GAM gives a neutral Ru antisite on the Sn site (Ru_{Sn}) in Ge1 Ru2 Sn1 in P4/mmm (32-atom supercell, referenced to the pure elements) (remark: doubtful: it includes the strain energy of another functional's geometry) a formation energy of 1.61 eV.
r²SCAN predicts that a neutral Cs vacancy in Cs2NaTlF6 in Fm-3m (40-atom cell, from the pure elements) has a formation energy of 7.32 eV.
PET-OMAD-S (machine-learned potential) gives a neutral H interstitial defect (H_{i}) in Hf5ZrC6 (hafnium zirconium carbide) in P-3m1 (36-atom supercell, referenced to the pure elements) a formation energy of 0.40 eV.
DFT-LDA predicts that a neutral H interstitial defect (H_{i}) in SrMgCu2Si2 (strontium magnesium copper silicide) in P-3m1 (24-atom supercell, referenced to the pure elements) (remark: doubtful: it includes the strain energy of another functional's geometry) has a formation energy of -0.51 eV.
PET-MAD-S 1.6 (machine-learned potential) predicts that a neutral vacant Ba site (Va_{Ba}) in Ba2Ag6As5 (barium silver arsenide) in I4/mmm (26-atom supercell, referenced to the pure elements) has a formation energy of 3.97 eV.
PET-OMat-S (machine-learned potential) predicts that a neutral Fe vacancy (site 2 of 3) in Fe5Co6Si in Immm (24-atom cell, from the pure elements) has a formation energy of 1.58 eV.
SevenNet-l3i5 (machine-learned potential) predicts that a neutral Ca-on-Mg antisite in BaCaMgTe3 in Cmcm (36-atom cell, from the pure elements) has a formation energy of -0.68 eV.
MS0 predicts that a neutral Fe vacancy (site 3 of 3) in Fe5Rh in P-3m1 (36-atom cell, Fe-rich) (remark: doubtful: it includes the strain energy of another functional's geometry) has a formation energy of 1.90 eV.
r²SCAN predicts that a neutral W antisite on the Ni site (W_{Ni}) in W-Ni compound WNi2 in P6/mmm (nickel-rich, 36 atoms/cell) has a formation energy of 1.82 eV.
MACE-MPA-0 (machine-learned potential) predicts that a neutral Au antisite on the Ga site (Au_{Ga}) (4-fold site) in Sr-Pd-Au-Ga compound SrPdAuGa2 in Cmme (30-atom supercell, referenced to the pure elements) has a formation energy of 0.17 eV.
GGA-PBEsol gives a neutral Rh antisite on the Na site (Rh_{Na}) in NaRhSe2 (sodium rhodium selenide) in R-3m (28-atom supercell, referenced to the pure elements) a formation energy of 3.36 eV.
GGA-PBEsol predicts that a neutral S-on-Se antisite (site 2 of 4) in Pb8SSe7 in Pmmm (32-atom cell, from the pure elements) has a formation energy of -0.01 eV.
PET-OMat-S (machine-learned potential) predicts that a neutral N antisite on the P site (N_{P}) (next to 4 Ga) in Al2 Ga3 N2 P3 in I-4m2 (50-atom supercell, referenced to the pure elements) has a formation energy of -0.07 eV.
DFT-LDA predicts that a neutral Ga vacancy in InGaAl2N4 in I-42m (32-atom cell, from the pure elements) (remark: doubtful: it includes the strain energy of another functional's geometry) has a formation energy of 7.68 eV.
MACE-MPA-0 (machine-learned potential) predicts that a neutral Al antisite on the Ga site (Al_{Ga}) (next to 4 As) in Al3 As4 Ga2 P1 in Imm2 (30-atom supercell, referenced to the pure elements) has a formation energy of -0.27 eV.
PET-OMat-S (machine-learned potential) predicts that a neutral vacant Ta site (Va_{Ta}) in Zr-Ta-Ir compound ZrTa2Ir9 in P4/mmm (24-atom supercell, referenced to the pure elements) has a formation energy of 5.29 eV.